Simulation summary

compound, space group, system, theory, result
SiC, P3m1, -, r²SCAN, a-axis lattice constant 3.077 Å; lattice constant c 12.59 Å
Pt2GeSi, Pmn21, "Ga substituting for Ge, 25% Ga", r²SCAN, a-axis lattice constant 3.627 Å; b lattice parameter 5.695 Å; lattice constant c 6.060 Å; average distance from the dopant site to its 8 nearest neighbors 2.679 Å; relative variation of the volume per atom -0.683 %
Fe2P-type MnFeP, -, -, r²SCAN, a-axis lattice constant 6.107 Å; lattice constant c 3.208 Å; theoretical density 6.816 g cm⁻³; average nearest-neighbor distance 2.328 Å; average bond length from P to its 9 closest atoms 2.376 Å
TaTiRu₂, -, "(110) slab, ~9 Å thick", GGA-PBE, a-axis lattice constant 4.400 Å; b lattice parameter 6.303 Å; average nearest-neighbor distance 2.632 Å; vertical height h between the lowest and highest atoms 6.761 Å
monoclinic W₂MoCrN₄, Cm, "nitrogen-site carbon (next to 3 Cr and 3 W), on 1 of 12 sublattice sites", GGA-PBEsol, a-axis lattice constant 7.374 Å; b lattice parameter 2.827 Å; lattice constant c 7.403 Å; average distance from the dopant site to its 6 nearest neighbors 2.102 Å; relative variation of the volume per atom -0.099 %
rhombohedral ordered In₀.₅Al₀.₅Sb, R3m, -, GGA-PBEsol, a-axis lattice constant 4.478 Å; lattice constant c 21.93 Å
BGa2Al3Sb6, Cm, -, GGA-PBEsol, a-axis lattice constant 7.324 Å; b lattice parameter 12.76 Å; lattice constant c 7.301 Å; theoretical density 4.953 g cm⁻³; average nearest-neighbor distance 2.493 Å; average bond length from B to its 4 closest atoms 2.326 Å
WSSe, P-6m2, "N substituting for Se, 1 in 8", PBE+D3(BJ), a-axis lattice constant 3.196 Å; lattice constant c 12.46 Å; average distance from the dopant site to its 3 nearest neighbors 1.995 Å; relative variation of the volume per atom -1.186 %
orthorhombic AuCuSn₈, C222, -, GGA-PBEsol, a-axis lattice constant 6.435 Å; b lattice parameter 11.61 Å; lattice constant c 6.450 Å; theoretical density 8.342 g cm⁻³; average nearest-neighbor distance 2.773 Å; min. internuclear distance 2.758 Å
monoclinic Bi₂Sb₂Se₃Te₃, Cm, -, PBE+D3(BJ), a-axis lattice constant 7.281 Å; b lattice parameter 4.207 Å; lattice constant c 19.62 Å
orthorhombic AgNO₂, Imm2, "silver-site cadmium, on 1 of 8 sublattice sites", r²SCAN+D3(BJ), a-axis lattice constant 3.206 Å; b lattice parameter 6.156 Å; lattice constant c 5.144 Å; average distance from the dopant site to its 3 nearest neighbors 2.384 Å; relative variation of the volume per atom -1.784 %
rhombohedral Li₂NbBiO₆, R-3, -, GGA-PBEsol, a-axis lattice constant 5.210 Å; lattice constant c 14.31 Å; theoretical density 6.095 g cm⁻³; average nearest-neighbor distance 1.972 Å; min. internuclear distance 1.954 Å
orthorhombic Au₂Ag₇Sn₃, Amm2, -, GGA-PBEsol, a-axis lattice constant 9.385 Å; b lattice parameter 3.022 Å; lattice constant c 15.91 Å; theoretical density 11.08 g cm⁻³; average nearest-neighbor distance 2.877 Å; average bond length from Sn to its 12 closest atoms 3.034 Å
orthorhombic ordered Ga₀.₂₅In₀.₇₅Sb, Pmm2, -, GGA-PBEsol, a-axis lattice constant 4.532 Å; b lattice parameter 9.093 Å; lattice constant c 6.419 Å; theoretical density 5.657 g cm⁻³; average nearest-neighbor distance 2.739 Å; average bond length from Sb to its 4 closest atoms 2.781 Å
tetragonal Na₂Li₄CdCl₈, I4/mmm, -, GGA-PBE, a-axis lattice constant 7.656 Å; lattice constant c 10.81 Å
SC16 GaAs, Pa-3, "Te substituting for As, 12.5% Te", DFT-LDA, a-axis lattice constant 6.987 Å; average distance from the dopant site to its 4 nearest neighbors 2.701 Å; relative variation of the volume per atom 4.317 %